Simulation summary

## monoclinic K6Fe2O5 [Cm, #8]
DFT (PBEsol) results
remark: doubtful
hole mass (harmonic mean over directions): 7.509 m_e

## tetragonal zinc titanium nitride [I41/amd, #141]
DFT (r2SCAN) results
volume: 9.9 Å³ per atom

## cubic Ni6NAsBi2 [Fm-3m, #225]
MACE-MPA-0 (machine-learned potential) results
volume: 15.0 Å³ per atom

## orthorhombic TaNiGe [Imm2, #44]
SevenNet-0 (machine-learned potential) results
shear modulus (Hill average): 29.13 GPa
Young's modulus (Hill average): 82.70 GPa
energy relative to the Pnma structure: 81.19 meV/atom
Poisson's ratio (Hill average): 0.419
longitudinal speed of sound in a polycrystal: 4.195 km/s
transverse speed of sound in a polycrystal: 1.562 km/s

## orthorhombic Pb3Zn2S2Te3 [Imm2, #44]
PBEsol+SOC results
volume: 32.7 Å³ per atom

## ZnSnBi2 [Pmmn], +1% uniaxial strain along [001]
DFT (r2SCAN) results
lattice constant a: 3.391 Å
lattice constant b: 6.076 Å
lattice constant c: 10.70 Å
density: 9.070 g/cm³
mean distance to the nearest neighbour: 3.012 Å
shortest distance from Zn to its first shell of neighbours: 2.982 Å

## triclinic C8H6BrN3O2 [P-1, #2], pressurized to 4 GPa
r²SCAN+D3(BJ) results
lowest optical phonon at the zone centre (negative if imaginary): 57.97 cm⁻¹

## tetragonal Zn2SeO [P-4m2, #115]
DFT (LDA) results
bulk modulus: 111 GPa